C on S's site in free-standing monolayer MoS2 (2H) under 2% biaxial compression; r2SCAN+rVV10 (remark: not checked against measurements); formation energy when neutral (from graphite and α-S): 3.88 eV
OH on S's site in free-standing monolayer WSSe (Janus 2H); HSE06 (remark: not checked against measurements); formation energy when neutral (from O2 gas, H2 gas and α-S): 0.39 eV
Mg_S defect in a free-standing 2H-WS2 monolayer; HSE06 (remark: not checked against measurements); formation energy when neutral (from hcp Mg and α-S): 3.45 eV
Si on Sn's site in free-standing monolayer SnS (puckered); rev-vdW-DF2 (remark: the same atoms are lower as another defect; not checked against measurements); formation energy when neutral (from diamond-structure Si and α-Sn): 0.85 eV
F on As's site in free-standing monolayer arsenene (buckled honeycomb); HSE06 (remark: depends on the cell's size; the same atoms are lower as another defect; not checked against measurements); formation energy when neutral (from F2 gas and solid As): -0.93 eV; formation energy when neutral (with As from the monolayer itself and the rest from the elements): -0.95 eV
S on Te's site in free-standing monolayer GaTe; r2SCAN+rVV10 (remark: not checked against measurements); formation energy when neutral (from α-S and solid Te): -0.55 eV
vanadium-on-tin defect in a suspended monolayer of 1T-SnS2; rev-vdW-DF2 (remark: not checked against measurements); formation energy when neutral (from bcc V and α-Sn): -0.62 eV
Se-site Sb in free-standing 1T-SnSe2 single layer; rev-vdW-DF2 (remark: depends on the cell's size; not checked against measurements); formation energy when neutral (from solid Sb and solid Se): 0.87 eV
silicon adatom on free-standing single-layer 1T-PtSe2; rev-vdW-DF2 (remark: depends on the cell's size; the same atoms are lower as another defect; not checked against measurements); formation energy when neutral (from diamond-structure Si): 1.12 eV